Simulation summary

formula; symmetry; case; theory; mean surface energy [J/m²]; mean tensile surface stress averaged over directions [N/m]
tetragonal As2IrRuSr; I-4m2; (101) facet, As-terminated, with Ir beneath and, on the other side, As-terminated, with Ru beneath; DFT-r2SCAN; 1.18; 1.2
tetragonal AsYZr; I4/mmm; (103) facet, Zr-terminated, with As beneath and, on the other side, As-terminated, with Y beneath; DFT-r2SCAN; 1.46; 1.5
tetragonal B2CNi2Th; I4/mmm; (101) facet, Ni-terminated, with B beneath and, on the other side, Th-terminated, with Ni beneath; DFT-r2SCAN; 2.09; 0.9
hexagonal CrGe3Sm; P63/mmc; (0001) facet, SmGe3-terminated, with Cr beneath and, on the other side, Cr-terminated, with SmGe3 beneath; DFT-r2SCAN; 1.06; 0.4